DFT results

* rhombohedral Pb2NH (R-3m): DFT-PBEsol elastic constant C13 39.83 GPa, elastic constant C33 80.30 GPa, elastic constant C44 28.36 GPa, Poisson's ratio (Hill average) 0.292, longitudinal speed of sound in a polycrystal 3.001 km/s, transverse speed of sound in a polycrystal 1.627 km/s
* rhombohedral HfGeN2 (R3m): DFT-PBEsol elastic constant C13 146.3 GPa, elastic constant C33 221.9 GPa, elastic constant C44 87.84 GPa, Poisson's ratio (Hill average) 0.367, longitudinal speed of sound in a polycrystal 5.069 km/s, transverse speed of sound in a polycrystal 2.320 km/s
* hexagonal TiNbN2 (P-6m2): DFT-PBEsol elastic constant C13 116.4 GPa, elastic constant C33 790.4 GPa, elastic constant C44 147.3 GPa, Poisson's ratio (Hill average) 0.243, longitudinal speed of sound in a polycrystal 8.928 km/s, transverse speed of sound in a polycrystal 5.200 km/s
* tetragonal YInN2 (P-4m2): DFT-PBE elastic constant C13 98.29 GPa, elastic constant C33 131.6 GPa, elastic constant C44 44.64 GPa, Poisson's ratio (Hill average) 0.361, longitudinal speed of sound in a polycrystal 5.330 km/s, transverse speed of sound in a polycrystal 2.485 km/s